{"formula": "Sr2HfSnO6", "sg": "Fm-3m", "xc": "r2SCAN+rVV10", "hole mass (harmonic mean over directions) [m_e]": 1.202}
{"formula": "GaB3N2P2", "sg": "P3m1", "xc": "LDA", "hole mass (harmonic mean over directions) [m_e]": 0.635}
{"formula": "GeSi2O6", "sg": "C2", "case": "uniaxial ε_[100] = +2.4%, ε⊥ = 0", "xc": "PBE", "remark": "doubtful", "hole mass (harmonic mean over directions) [m_e]": 3.266}
{"formula": "ScIn3N4", "sg": "Cm", "xc": "PBEsol", "remark": "doubtful", "hole mass (harmonic mean over directions) [m_e]": 0.324}
{"formula": "WMo3S8", "sg": "Pmm2", "case": "(010) biaxial strain, ε = -2%", "xc": "PBE+D3(BJ)", "hole mass (harmonic mean over directions) [m_e]": 0.807, "energy relative to the unstrained cell [meV/atom]": 13.57, "mean in-plane stress, positive in tension [GPa]": -6.240}
{"formula": "Mg4GeSiO8", "sg": "P3m1", "xc": "LDA", "hole mass (harmonic mean over directions) [m_e]": 3.703}
{"formula": "HfSnS3Se", "sg": "P3m1", "case": "uniaxially strained by +2.4% along [1-100]", "xc": "rev-vdW-DF2", "hole mass (harmonic mean over directions) [m_e]": 0.319, "energy relative to the unstrained cell [meV/atom]": 4.712, "uniaxial stress, positive in tension [GPa]": 2.679}
{"formula": "Ba2ZrPbO6", "sg": "Fm-3m", "case": "(111) biaxial strain, ε = -0.75%", "xc": "PBE", "hole mass (harmonic mean over directions) [m_e]": 1.250}
{"formula": "Mg2Zn2TeSe3", "sg": "Fmm2", "case": "+1.5% equibiaxial strain in (001), other strain components zero", "xc": "PBE+D3(BJ)", "hole mass (harmonic mean over directions) [m_e]": 0.349}
{"formula": "Y2WO6 (yttrium oxytungstate)", "sg": "Cmce", "case": "with the lattice vectors of Bi2WO6", "xc": "PBEsol", "remark": "doubtful", "hole mass (harmonic mean over directions) [m_e]": 1.792}
{"formula": "GaAlN2", "sg": "P3m1", "case": "+1.6% biaxial strain in the (0001) plane", "xc": "GLLB-SC", "hole mass (harmonic mean over directions) [m_e]": 0.562}
{"formula": "ZrTi3O8", "sg": "C222", "case": "+1% uniaxial strain along [001]", "xc": "PBE", "remark": "doubtful", "hole mass (harmonic mean over directions) [m_e]": 2.575}
{"formula": "Li4NaF5", "sg": "I4/mmm", "xc": "vdW-DF-cx", "remark": "doubtful", "hole mass (harmonic mean over directions) [m_e]": 2.381}
{"formula": "gamma-tungstic oxide", "case": "uniaxial ε_[001] = +1.6%, ε⊥ = 0", "xc": "PBE", "remark": "doubtful: a control may not isolate what it is meant to, or may not be quite as described", "hole mass (harmonic mean over directions) [m_e]": 1.602, "energy relative to the unstrained cell [meV/atom]": 1.528, "uniaxial stress, positive in tension [GPa]": 2.469}
{"formula": "TiSi2O6", "sg": "C222", "xc": "AM05", "hole mass (harmonic mean over directions) [m_e]": 2.132}
{"formula": "Ge2SSe", "sg": "P2_1/c", "xc": "TASK", "hole mass (harmonic mean over directions) [m_e]": 0.443}